Computed values

We ran DFT-r2SCAN on the tin interstitial (Sn_i) in tantalum nitride (Ta5N6) (P63/mcm) (remark: not checked against measurements; the ideal crystal is unstable in this method; it pushes an atom of Ta off its site) and found that its dissolution energy of Sn, referenced to bulk Sn is 5.82 eV.
We ran rev-vdW-DF2//r2SCAN+rVV10 on the reaction O-H* + Sn(tBu)(NMe2)3 → O-Sn(tBu)(NMe2)2* + HNMe2 (first ligand exchange) on hydroxylated wurtzite ZnO(0001), with 5.6 bridging OH per nm² (1.08 nm² cell) (remark: not checked against measurements; the polar slab has an unscreened field) and found that its energy of reaction from isolated reactants to isolated products, at the best site identified is -1.91 eV.
We ran DFT-r2SCAN on nickel at the titanium position (Ni_Ti) in anatase TiO2 and found that its d_min(Ni–O), q = +4 is 1.79 Å and its nickel displacement from the lattice site in the +4 charge state is 0.27 Å.
When C2H2* → 2 CH* on Ir(100) is calculated with r2SCAN+rVV10//rev-vdW-DF2 (remark: the same calculation in rev-vdW-DF2 missed its lab check), the E_TS − E_IS, with the adsorbed reactant as initial state is 1.28 eV and the apparent activation barrier, referenced to the gas-phase reactant is -2.76 eV.
When the nitrogen-nitrogen pair (N_O–N_O) in polar orthorhombic HfO2 (Pca21) (ground-state structure at each charge state q) is calculated with DFT-r2SCAN (remark: the spin is unsure; not checked against measurements), the lowest of the three principal elastic dipole components, charge +2, Fermi level pinned to the VBM (positive = lattice dilation) is 4.5 eV, the intermediate principal value of the elastic dipole tensor (positive = expansive) for charge state +2, Fermi level at the VBM is 8.9 eV and the maximum eigenvalue of the elastic dipole tensor P_ij for q = +2 and E_F = E_VBM (positive = expansive) is 16.9 eV.
When a Si dangling bond (backed by three O) with Al in place of the Si near the interface of SiO2 on Si0.5Ge0.5(001) strained to Si (a-SiO2 side of interface 2, d = 3.2 Å) is calculated with DFT-HSE06 (remark: one site in one model; a hybrid's energy for a metal is a doubtful reference; not checked against measurements), the passivation reaction energy (negative if exothermic) exchanging atoms with fcc Al and Si (Fermi level at mid-gap of Si0.5Ge0.5) is -2.12 eV.
When Ag on Si's site in β-Si3N4 (P63/m) (charge 0, spin 3/2, about Cs symmetry, nucleus: Si with 4 N at 1.72 to 1.73 Å, 1.73 Å from the atom with the most spin, the higher in axial coupling's size of 2 such) is calculated with PBEsol on HSE06 geometries (remark: the isotropic part lacks core polarization), the isotropic HFCC of ²⁹Si is 5.64 MHz and the anisotropic part b of the silicon-29 hyperfine interaction (where A∥ = a + 2b) is -0.41 MHz.
We ran HSE06 ΔSCF on r2SCAN geometries on the oxygen-zinc pair (O_N–Zn_Al) in wurtzite AlN (P63mc) (charge 0, atom: O with 3 Al at 1.87 to 1.88 Å and 1 Zn at 2.25 Å, part of the defect) (remark: such values missed their lab check) and found that its O 1s core-level binding energy shift relative to substitutional O on the N site in charge state +1 is -1.15 eV.
We ran harmonic transition-state theory on optB88-vdW//rev-vdW-DF2 on W((CH3)3CN)* → W* + (CH3)3CN* on W(110) (remark: the same calculation in rev-vdW-DF2 missed its lab check on barriers; a bond is so stretched that an adsorbate may be little more than its pieces; a ligand is bound by another atom than usual) and found that its log10 of the forward rate constant in s⁻¹ at 200 °C is 4.9, its log10 of the forward rate constant in s⁻¹ at 300 °C is 6.2 and its log10 of the forward rate constant in s⁻¹ at 400 °C is 7.2.
When chromium diffusion via vacancies in titanium aluminum carbide (Ti2AlC) (P63/mmc) (substitutional on the Al site, paired with V_Al) is calculated with PBEsol on r2SCAN geometries (remark: not checked against measurements; activation energies built on it missed their lab check), the in-plane migration barrier, (001) plane is 0.83 eV and the highest saddle-point energy for solute jumps, relative to the most stable solute–vacancy pair is 0.58 eV.
When the aluminum interstitial (Al_i) in rock-salt PbSe is calculated with DFT-HSE06, the d_min(Al–Se), q = +3 is 2.41 Å.
We ran transition-state theory on RPBE//r2SCAN+rVV10 on the etch step (*Ge)2(*GeH)Si(OH) + H2O(g) + H2O(g) → (*Ge)(*GeH)Si(OH)2 + *GeH + H2O(g) (H2O breaking the Si-Ge back bond, with a second H2O as the proton's relay) on Si0.5Ge0.5(100), with OH on each dimer's Si and H on its Ge, on alternate sides of the row (at the Si that starts bonded to O at 1.66, Ge at 2.39, Ge at 2.39 and Ge at 2.46 Å, whose 2.39 Å bond breaks, 1.22 nm² cell) (remark: r2SCAN+rVV10 missed its lab check on barriers; one random arrangement of the alloy) and found that its log₁₀ of the surface reaction rate constant k (s⁻¹) from the adsorbed state at 25 °C is -17.2, its log₁₀ of the surface reaction rate constant k (s⁻¹) from the adsorbed state at 250 °C is -5.0 and its log₁₀ of the surface reaction rate constant k (s⁻¹) from the adsorbed state at 600 °C is 1.5.